Formula  Symmetry  System  Method  Valence band maximum below the vacuum level [eV]
RbSrCl3  Pnma  (0 0 1) surface plane, film 7.6 angstroms in thickness  r2SCAN+SOC  6.95